Calculated properties

Co1 Ni3 W8 in Pm-3m was studied in r2SCAN, where its density of states within about 0.4 eV of the Fermi energy equals 0.985 states/eV per atom, its spin polarization near EF equals -10.32 % and its highest spin magnetic moment among all atomic sites equals 1.446 Bohr magnetons. Ge2 Hf1 Nb1 O8 in I-4m2 was studied in PBE (remark: doubtful), where its density of states within about 0.4 eV of the Fermi energy equals 0.307 states/eV per atom.